DFT results

OFR2 gives Pt2Mo-type VNi2 an electronic DOS in a window of about ±0.2 eV centered on the Fermi energy of 0.856 states/eV per atom and a Fermi velocity averaged over the Fermi surface of 3.474 10⁵ m/s.

HSE predicts that ordered Hf0.5Zr0.5Ni (Amm2, #38) has an electronic DOS in a window of about ±0.2 eV centered on the Fermi energy of 0.434 states/eV per atom and a Fermi velocity averaged over the Fermi surface of 4.117 10⁵ m/s.